Simulation summary

[r²SCAN] Ca8Pd3Au2 (Cmmm): dNN(Ca–Pd) = 3.02 Å, dNN(Ca–Au) = 3.09 Å
[r2SCAN+rVV10] KCuMgSe2 (P2/c): electric field gradient Vzz at Se = 6.29 ×10²¹ V/m², asymmetry parameter of the electric field gradient at Se = 0.74